Simulation summary

orthorhombic Sr2Ni3O5 (Immm) by MACE-MPA-0 (machine-learned potential) => min. optical phonon freq. at Γ (imag. as negative) 61.20 cm⁻¹